Simulation summary

| crystal | case | functional | remark | result |
|---|---|---|---|---|
| freestanding (010)-oriented monoclinic Hf0.5Zr0.5O2 (P21/c) thin film with a thickness of 6 cation layers | alternating Hf/Zr layers, 1 × (3 O → 2 N) substitution per face per 27 Å² cell | HSE06 on r2SCAN+rVV10 geometries | this method missed its lab check; the k-mesh can miss a band edge | ionisation energy (from the bulk band edge, face with the higher vacuum level) 6.82 eV |
| freestanding (-101)-oriented monoclinic ZrO2 (P21/c) thin film with a thickness of 8 cation layers | NH3 uptake: 3 per 35 Å² per face | r2SCAN+rVV10 | not checked against measurements; sensitive to the arrangement of H; the k-mesh can miss a band edge | ionisation energy (mean of both faces) 4.35 eV |
| freestanding (011)-oriented nonpolar Pbcn HfO2 thin film with a thickness of 8 cation layers | indexing cell 4.9 Å × 5.7 Å × 5.2 Å, H2O uptake of 3 per 38 Å² per side | one-shot HSE06 on r2SCAN+rVV10 orbitals and geometries | this method missed its lab check; sensitive to the arrangement of H; the k-mesh can miss a band edge | ionisation energy (from the bulk band edge, mean of both faces) 7.45 eV |